Computed values

rigid-ion Morse (force field) run on rutile TiO2 (No. 136) finished: shear modulus (Hill average) = 131.6 GPa, Young's modulus (Hill average) = 330.9 GPa, elastic constant C11 = 348.0 GPa, elastic constant C12 = 160.3 GPa, elastic constant C13 = 144.8 GPa, elastic constant C33 = 456.6 GPa; vs lab value: shear modulus = 111.5 GPa (polycrystal, 298 K, density 4250 kg/m3, read from graph), Young's modulus = 290 GPa (rutile), C11 = 280 GPa (rutile, single crystal), C12 = 180 GPa (rutile, single crystal), C13 = 149 GPa (rutile, single crystal, 293 K), C33 = 484 GPa (rutile, single crystal, 298 K, adiabatic)
PBEsol+DMFT run on RhCoBaGe2 (No. 119), (100) slab, 4.1 Å slab finished: largest lasting moment of a d shell in the paramagnet = 0.440 μB, largest instantaneous moment of a d shell = 1.453 μB, mass enhancement of the quasiparticles = 1.332
PBEsol run on Sr2Ba2S3O (No. 139) finished: shear modulus (Hill average) = 30.21 GPa, Young's modulus (Hill average) = 76.10 GPa, highest zone-centre vibration of the computed cell = 318.3 cm⁻¹, Poisson's ratio (Hill average) = 0.260, longitudinal speed of sound in a polycrystal = 4.644 km/s, transverse speed of sound in a polycrystal = 2.646 km/s
r²SCAN run on Ca3SiO5 (No. 186), neutral O vacancy defect (site 3 of 3), supercell size: 36 atoms, reference: pure elements finished: formation energy = 6.2 eV